TM gives Cs4SeS5 (No. 8) a mean electron mass of 0.63 electron masses.

HSE06+D3(BJ) gives Te3SeO8 (No. 6) (remark: doubtful) a mean electron mass of 0.89 electron masses.

DFT (r2SCAN) predicts that CdZn4Se3Te2 (No. 160) has a mean electron mass of 0.10 electron masses.

optB86b-vdW predicts that ScSeF (Cmcm) has a mean electron mass of 2.85 electron masses.